DFT results

| compound | theory | remark | result |
|---|---|---|---|
| a-HfO₂/Cu₃Al interface | r2SCAN | a learned potential made the glass; this method failed a lab check: effective work function on HfO₂ | WF_eff 3.856 eV |
| TiS₂/phosphorene monolayer | r2SCAN+rVV10 with HSE06 band edges | this method failed a lab check: a barrier's change between two contacts, against spectra | Schottky barrier to the conduction band 1.295 eV; Schottky barrier to the valence band 0.222 eV |
| P63/mmc MoTe2(0001) on P4/nmm AcOBr(001) | r2SCAN+rVV10 with HSE06 band edges | - | valence band offset Ev(MoTe₂) − Ev(AcOBr) 2.39 eV; conduction band offset Ec(MoTe₂) − Ec(AcOBr) -1.59 eV |
| FeSi-type RhSi(001)/AgMg(110) interface | r2SCAN+rVV10 | - | reversible work per unit area to separate the interface into two free surfaces 2.28 J m-2; adhesion energy Wad (capped at twice the metal's surface energy) 2.18 J m-2; contact angle 0 degrees; interfacial distance 2.11 angstrom |
| orthorhombic Pt₃Ge₂(100) with a monoclinic NbSe₃(101̄) overlayer | r2SCAN+rVV10 | - | work per unit area to separate the interface into two free surfaces 1.10 J m-2; shortest interfacial contact distance 2.52 angstrom; contact potential -0.28 eV |
| Pm-3m HoMg(110) on P42/m PdS(101) | r2SCAN+rVV10 with HSE06 band edges | this method failed a lab check: a barrier's change between two metals on one substrate; 4f levels left out | Schottky barrier to the conduction band -0.21 eV; Schottky barrier to the valence band 1.09 eV |
| cubic CdS(100) with a rhombohedral Bi(011̄5) overlayer | r2SCAN+rVV10 | - | shortest interfacial contact distance 3.14 angstrom; interface dipole potential -0.66 eV |
| a-Al₂O₃/crystalline Nb interface, with 4.5 interfacial O atoms per nm² | r2SCAN with HSE06 band edges | a learned potential made the glass; doubtful | Schottky barrier to the valence band 4.295 eV |
| Hf2Au on O-terminated diamond(111) | r2SCAN | - | interfacial energy σ -7.22 J m-2 |
| MoZr on amorphous ZrO2 | r2SCAN | a learned potential made the glass | work function of the separated electrode 3.546 eV; work of separation W_sep without relaxation 3.724 J m-2 |
| monoclinic MgGeO₃(110)/SiC(110) [F4̄3m] | r2SCAN+rVV10 with HSE06 band edges | - | valence band offset Ev(MgGeO₃) − Ev(SiC) -1.65 eV; conduction band offset Ec(MgGeO₃) − Ec(SiC) 0.72 eV |
| rock salt-type VN(001)/K(110) interface | r2SCAN+rVV10 | - | reversible work per unit area to separate the interface into two free surfaces 0.71 J m-2; adhesion energy Wad (capped at twice the metal's surface energy) 0.26 J m-2; contact angle 0 degrees; interfacial distance 2.61 angstrom |